DFT results

compound	space group	system	method	result
Si7C	Pmm2	-1.2% uniaxial strain along [010]	Tersoff (force field)	volume 16.9 Å³/atom
FeTa5	P4/mmm	-	LDA	net magnetization 0.04 μB/atom